Calculations on a surface O atom (bonded to 2 Ta, and to Al of the adsorbate; 2.5 Å below the adsorbate-free surface's top heavy atom) beside the adsorbed product of the step O-H* + O-AlEt2* → (O)2AlEt* + C2H6 (earlier: AlEt3 monomer binds at O-H and loses Et as C2H6) on a-Ta$_{2}$O$_{5}$ with OH coverage of 4.7 nm⁻² (adsorbed at a surface density of 0.79 × 10¹⁴ per cm²) with r²SCAN+rVV10 (remark: one small patch, and a learned potential made the glass; the surface is metastable, as it has a lower form; the product may have lower forms) yield a min. O-Ta bond distance of 1.85 angstrom, a longest O–Ta bond length of 2.37 angstrom and a d(O–Al_ads) of 1.89 angstrom.